Simulation summary

When the reactant complex of the gas-phase abstraction Rh(Me-amd)(CO)2 + Cl → Rh(CH3NC(CH3)NCH2)(CO)2 + HCl (doublet; Me-amd: N,N'-dimethylacetamidinate) is calculated with ωB97X-D3(BJ), the distance between the C and H atoms whose bond is broken in the reaction is 1.10 Å, the bond order (Mayer) of the C–H bond broken on going from reactants to products is 0.95, the Cl–H distance (bond formed in the reaction) is 3.09 Å and the chlorine-hydrogen bond order from Mayer analysis for the bond that the reaction forms is 0.00.
We ran ωB97X-D3(BJ) on the entrance-channel complex of the gas-phase abstraction Al(N(CH3)2)3 + CH3 ⟶ Al(CH3NCH2)(N(CH3)2)2 + CH4 (doublet) and found that its distance between the C and H atoms whose bond is broken in the reaction is 1.10 Å, its bond order (Mayer) of the C–H bond broken on going from reactants to products is 0.95, its C–H distance (bond formed in the reaction) is 2.90 Å and its carbon-hydrogen bond order from Mayer analysis for the bond that the reaction forms is 0.00.
We ran ωB97X-D3(BJ) on the reactant complex of the gas-phase abstraction Rh(MeCp)(chd) + Cl → Rh(cyclo[CH2CHCHCHCHCH])(MeCp) + HCl (doublet; chd: 1,3-cyclohexadiene) and found that its distance between the C and H atoms whose bond is broken in the reaction is 1.10 Å, its bond order (Mayer) of the C–H bond broken on going from reactants to products is 0.91, its Cl–H distance (bond formed in the reaction) is 2.57 Å and its chlorine-hydrogen bond order from Mayer analysis for the bond that the reaction forms is 0.03.
When the transition state for gas-phase oxidative addition of CH4 to IrCl3 to give IrH(CH3)Cl3 (triplet path) is calculated with ωB97X-D3(BJ), the breaking carbon–hydrogen bond distance is 1.69 Å, the C–H Mayer BO (bond being broken) is 0.23, the length of the forming Ir–C bond is 2.12 Å, the MBO of the forming Ir–C bond is 0.73, the length of the forming Ir–H bond is 1.55 Å and the MBO of the forming Ir–H bond is 0.77.
When the transition state of the gas-phase abstraction W((CH3)3CN)2(N(CH3)2)2 + OH → W(CH3C(CH2)(CH3)N)((CH3)3CN)(N(CH3)2)2 + H2O (doublet path) is calculated with ωB97X-D3(BJ), the breaking carbon–hydrogen bond distance is 1.23 Å, the C–H Mayer BO (bond being broken) is 0.67, the length of the forming O–H bond is 1.31 Å and the MBO of the forming O–H bond is 0.41.
We ran ωB97X-D3(BJ) on the abstraction by F in the gas phase, Al(CH3CH(CH3)O)(CH3)2 + F → Al(CH3C(CH3)O)(CH3)2 + HF and found that its reacting C-H bond length in reactant 1 is 1.11 Å, its Mayer bond index for the C-H bond that reacts in the first reactant is 0.92, its Hirshfeld charge q_Al in reactant 1 is 0.61 e and its reaction-centre C charge in the first reactant by Hirshfeld partitioning is 0.03 e.
When the reaction of Ru(cymene)(chd) with CH3 in the gas phase to form Ru(cyclo[C(C(CH3)2)CHCHC(CH3)CHCH])(chd) + CH4 (chd: 1,3-cyclohexadiene, cymene: p-cymene) is calculated with ωB97X-D3(BJ), the reacting C-H bond length in reactant 1 is 1.10 Å, the Mayer bond index for the C-H bond that reacts in the first reactant is 0.92, the Hirshfeld charge q_Ru in reactant 1 is 0.32 e and the reaction-centre C charge in the first reactant by Hirshfeld partitioning is -0.03 e.
We ran ωB97X-D3(BJ) on the gas-phase abstraction by F from Rh(N,N'-dimethylacetamidinate)(CO)2, giving Rh(CH3NC(CH2)NCH3)(CO)2 + HF (Me-amd: N,N'-dimethylacetamidinate) and found that its reacting C-H bond length in reactant 1 is 1.10 Å, its Mayer bond index for the C-H bond that reacts in the first reactant is 0.94, its Hirshfeld charge q_Rh in reactant 1 is 0.22 e and its reaction-centre C charge in the first reactant by Hirshfeld partitioning is -0.10 e.
We ran ωB97X-D3(BJ) on the transition state of the gas-phase abstraction Al(CH3CH(CH3)O)(CH3)2 + O → Al(CH3CH(CH2)O)(CH3)2 + OH (triplet path) and found that its breaking carbon–hydrogen bond distance is 1.25 Å, its C–H Mayer BO (bond being broken) is 0.63, its length of the forming O–H bond is 1.29 Å and its MBO of the forming O–H bond is 0.36.
We ran ωB97X-D3(BJ) on the product complex of the gas-phase abstraction Cu(iPr-amd) + O → Cu(CH3CH(CH3)NC(CH2)NCH(CH3)CH3) + OH (triplet; iPr-amd: N,N'-diisopropylacetamidinate) and found that its distance between the C and H atoms whose bond is broken in the reaction is 5.99 Å, its bond order (Mayer) of the C–H bond broken on going from reactants to products is 0.00, its O–H distance (bond formed in the reaction) is 0.96 Å and its oxygen-hydrogen bond order from Mayer analysis for the bond that the reaction forms is 0.95.
We ran ωB97X-D3(BJ) on the transition state of the gas-phase abstraction Ru(chd)(CO)3 + Br → Ru(cyclo[CH2CHCHCHCHCH])(CO)3 + HBr (doublet path; chd: 1,3-cyclohexadiene) and found that its breaking carbon–hydrogen bond distance is 1.50 Å, its C–H Mayer BO (bond being broken) is 0.34, its length of the forming Br–H bond is 1.58 Å and its MBO of the forming Br–H bond is 0.68.
We ran ωB97X-D3(BJ) on the transition state for gas-phase oxidative addition of CH4 to MoI4 to give MoH(CH3)I4 (singlet path) and found that its breaking carbon–hydrogen bond distance is 1.68 Å, its C–H Mayer BO (bond being broken) is 0.14, its length of the forming Mo–C bond is 2.21 Å, its MBO of the forming Mo–C bond is 0.91, its length of the forming Mo–H bond is 1.61 Å and its MBO of the forming Mo–H bond is 0.72.
When the gas-phase abstraction TS connecting the reactants Al(CH3)2Cl + CF3 to the products Al(CH2)(CH3)Cl + CHF3 (doublet path) is calculated with ωB97X-D3(BJ), the breaking carbon–hydrogen bond distance is 1.29 Å, the C–H Mayer BO (bond being broken) is 0.58, the length of the forming C–H bond is 1.43 Å and the MBO of the forming C–H bond is 0.42.
When the transition state of the gas-phase oxidative addition Ir(CH2CHCH2)(CO)3 + CH4 → IrH(CH2CHCH2)(CH3)(CO)3 (singlet path) is calculated with ωB97X-D3(BJ), the breaking carbon–hydrogen bond distance is 1.47 Å, the C–H Mayer BO (bond being broken) is 0.47, the length of the forming Ir–C bond is 2.29 Å, the MBO of the forming Ir–C bond is 0.47, the length of the forming Ir–H bond is 1.65 Å and the MBO of the forming Ir–H bond is 0.50.
We ran ωB97X-D3(BJ) on the gas-phase abstraction Rh(EtCp)(cod) + CH3 → Rh(cyclo[C(CH2CH2)CHCHCHCH])(cod) + CH4 (cod: 1,5-cyclooctadiene) and found that its C–H internuclear separation for the new bond in the second-listed product is 1.10 Å, its Mayer bond order (MBO) of the newly formed C–H bond in the second product is 1.00 and its q(C) (Hirshfeld, second product) is -0.17 e.
When the reactant complex of the gas-phase abstraction Ru(PhEt)(chd) + F → Ru(cyclo[C(CHCH3)CHCHCHCHCH])(chd) + HF (doublet; PhEt: ethylbenzene, chd: 1,3-cyclohexadiene) is calculated with ωB97X-D3(BJ), the distance between the C and H atoms whose bond is broken in the reaction is 1.10 Å, the bond order (Mayer) of the C–H bond broken on going from reactants to products is 0.94, the F–H distance (bond formed in the reaction) is 4.17 Å and the fluorine-hydrogen bond order from Mayer analysis for the bond that the reaction forms is 0.00.
We ran ωB97X-D3(BJ) on the gas-phase abstraction Rh(EtCp)(CO)2 + Cl → Rh(cyclo[C(CHCH3)CHCHCHCH])(CO)2 + HCl and found that its reacting C-H bond length in reactant 1 is 1.10 Å, its Mayer bond index for the C-H bond that reacts in the first reactant is 0.94, its Hirshfeld charge q_Rh in reactant 1 is 0.21 e and its reaction-centre C charge in the first reactant by Hirshfeld partitioning is -0.07 e.
We ran ωB97X-D3(BJ) on the transition state of the gas-phase abstraction Co(EtCp)2 + OH → Co(cyclo[C(CH2CH2)CHCHCHCH])(EtCp) + H2O (triplet path) and found that its breaking carbon–hydrogen bond distance is 1.22 Å, its C–H Mayer BO (bond being broken) is 0.69, its length of the forming O–H bond is 1.32 Å and its MBO of the forming O–H bond is 0.38.
We ran ωB97X-D3(BJ) on the reactant complex of the gas-phase abstraction Pt(CH3)2(cod) + NH2 → Pt(cyclo[CH2CH2CHCHCH2CHCHCH])(CH3)2 + NH3 (doublet; cod: 1,5-cyclooctadiene) and found that its distance between the C and H atoms whose bond is broken in the reaction is 1.10 Å, its bond order (Mayer) of the C–H bond broken on going from reactants to products is 0.92, its N–H distance (bond formed in the reaction) is 2.56 Å and its nitrogen-hydrogen bond order from Mayer analysis for the bond that the reaction forms is 0.00.
We ran ωB97X-D3(BJ) on the reactant complex of the gas-phase abstraction Cu(P(CH3)3)Cp + Cl → Cu(P(CH2)(CH3)2)Cp + HCl (doublet) and found that its distance between the C and H atoms whose bond is broken in the reaction is 1.10 Å, its bond order (Mayer) of the C–H bond broken on going from reactants to products is 0.93, its Cl–H distance (bond formed in the reaction) is 2.93 Å and its chlorine-hydrogen bond order from Mayer analysis for the bond that the reaction forms is 0.02.
We ran ωB97X-D3(BJ) on the gas-phase abstraction TS connecting the reactants W(CH3)6 + CH3 to the products W(CH2)(CH3)5 + CH4 (doublet path) and found that its breaking carbon–hydrogen bond distance is 1.28 Å, its C–H Mayer BO (bond being broken) is 0.56, its length of the forming C–H bond is 1.43 Å and its MBO of the forming C–H bond is 0.47.